Simulation summary

Crystal	Space group	System	Method	Remark	Result
AsB$_{3}$O$_{6}$	C2	+1% uniaxial strain along [001]	LDA	-	theoretical min. direct gap 4.969 eV
YGa3	Pm-3m	-	PET-OMat-S (machine-learned potential)	-	volume 20 Å^3/atom
TiCo2Al3	P-3m1	-	PBE	-	volume 14 Å^3/atom
ordered Zr$_{0.5}$Ti$_{0.5}$S$_{2}$	P-3m1	+3.6% shear strain between [0001] and [1-100]	MACE-MPA-0+D3(BJ) (machine-learned potential)	without LO-TO splitting	ω$_{max}$(Γ) 344 1/cm